First-principles data

P21/c monoclinic Hf0.5Zr0.5O2 with cation-site Y (6.25%) and anion-site F (3.12%) (zero stress, one Hf15Zr15Y2O62F2 special quasirandom structure (SQS)) was studied in HSE06 (remark: not checked against measurements), where its calculated Eg (counting any defect levels) equals 5.54 eV. Within transition-state theory on r²SCAN+rVV10, the reaction Ru(tmm)(CO)3 → Ru(tmm)(CO)2* + CO* (Ru(tmm)(CO)3 = tricarbonyl(trimethylenemethane)ruthenium) on clean (110) facet of W (in-plane cell area 1.13 nm², pressure of the gas 10 Pa) (remark: this method missed its lab check on sticking probabilities; the adsorbed molecule has a nearly broken bond; the product can fall back, so it assumes a further step that takes 1 s; with estimated vibrations) is found to have a log10 of the net turnover frequency in s⁻¹ at 150 °C, neglecting competing reactions of 3.3, a log10 of the net turnover frequency in s⁻¹ at 250 °C, neglecting competing reactions of 2.7, a log10 of the net turnover frequency in s⁻¹ at 350 °C, neglecting competing reactions of 2.3 and a log10 of the net turnover frequency in s⁻¹ at 450 °C, neglecting competing reactions of 2.0. *Ni(CO) → *Ni + *CO on NiSi(111), Ni/Si-terminated was studied in rev-vdW-DF2 (remark: this method puts whole depositions too far uphill), where its reaction energy at infinite separation of the adsorbed species equals 0.84 eV. Within r2SCAN, Ti substituting for Al at the Σ9 (221)[1-10] symmetric tilt grain boundary in CsCl-type NiAl (one solute atom per 0.74 nm²) (remark: not checked against measurements) is found to have an E_seg at the most stable segregation site, relative to a substitutional site in bulk NiAl (negative if bound) of -0.53 eV. Within r2SCAN, a substitutional nitrogen impurity (N_O) in an amorphous oxide of In and Ga in the atomic ratio 1:5 (net charge 0, N-Ga bond distances: 1.84/1.89/1.96 Å) (remark: a learned potential made the glass) is found to have a q_Bader of that N of -1.17 e. CsCu4Se3 (P4/mmm, tetragonal) (r²SCAN geometry) was studied in PBEsol, where its (ρ₀λ)_a, constant mean free path equals 24.2 ×10⁻¹⁶ Ω m², its c-axis ρ₀λ figure of merit in the constant-mean-free-path approximation equals 138 ×10⁻¹⁶ Ω m² and its resistivity times electron mean free path (same λ for all states, from the directional mean of the conductivity) equals 33.3 ×10⁻¹⁶ Ω m². the surface reaction CH3C(O)CCHC(CCH)CH(CH)CH2(ads) + O(ads) → CH3C(O)CCHC(CCH)CH(C)CH2(ads) + OH(ads) on Ru(10-15) was studied in harmonic transition-state theory on r²SCAN+rVV10//rev-vdW-DF2 (remark: the same calculation in rev-vdW-DF2 missed its lab check on barriers), where its log10 of the forward rate coefficient in s⁻¹ per surface site at 200 °C, for unit coverages of the reactants equals -2.4, its log10 of the forward rate coefficient in s⁻¹ per surface site at 300 °C, for unit coverages of the reactants equals 0.4, its log10 of the forward rate coefficient in s⁻¹ per surface site at 400 °C, for unit coverages of the reactants equals 2.3 and its log10 of the site-normalized backward rate constant in s⁻¹ at unit coverages, 300 °C equals 1.3. Within r²SCAN + Boltzmann transport with a constant relaxation time, MgPd5P (P4/mmm, tetragonal) (r²SCAN geometry) (remark: this method missed its lab check on Hall coefficients for a constant mean free path; the mean Hall coefficient's sign depends on the scattering that is assumed) is found to have a weak-field ordinary Hall coefficient at 295 K with the magnetic field along the a axis of 1.07 ×10⁻¹⁰ m³/C, a normal Hall coefficient at 295 K in a weak magnetic field parallel to c (negative for n-type conduction) of -3.23 ×10⁻¹⁰ m³/C and an orientation-averaged normal Hall coefficient at 295 K (low field, negative for n-type conduction) of -0.362 ×10⁻¹⁰ m³/C.